Computed values

Crystal	Case	Theory	Remark	Theoretical mean energy of the second-lowest Ge p level in the gap (above the valence band edge) [eV]	Theoretical bottom of the second-lowest Ge p level in the gap (above the valence band edge) [eV]	Theoretical top of the second-lowest Ge p level in the gap (above the valence band edge) [eV]	Filling of the second-lowest Ge p level in the gap [%]	Share on Ge of the second-lowest Ge p level in the gap [%]
Ge-doped 4H-SiC (P6₃mc, 1.3×10²¹ cm⁻³, 2.78% of C sites substituted)	uncharged dopants in a regular array, each on a quasi-cubic site next to 4 silicon atoms, r2SCAN lattice as before doping, 3m symmetry at the dopant, SOC ignored	HSE06 on r2SCAN geometries	not checked against measurements; another form is close in energy, and other methods may prefer it; the valence band edge is ill-defined	0.580	0.490	0.710	100	27